Q: What does r2SCAN+rVV10 give for a free-standing (101) slab of tetragonal (P42/nmc) ZrO2 with 6 cation layers (Miller indices referred to the 3.6 × 3.6 × 5.2 Å cell, 2 H2O per face, 2 Al_Zr + 1 V_O per 45 Å² surface cell, dopants in the middle layers) (remark: not checked against measurements; the doped film is only metastable)?
A: The E_sol(Al) w.r.t. α-Al₂O₃ and monoclinic ZrO2 is 1.281 eV per Al.

Task: estimate the ωB97M-V/SMD//B3LYP-D4 with 12 explicit outer waters result for the replacement of H2O in [CuI(H2O)3] by I⁻ to form [CuI2(H2O)2]⁻ in aqueous solution (remark: this method missed its lab check; the method's mean absolute error on like measurements is 2.5 log units).
Answer: decadic logarithm of the complexation constant at 25 °C 1.9 and standard molar Gibbs energy of reaction at 25 °C -11.1 kJ/mol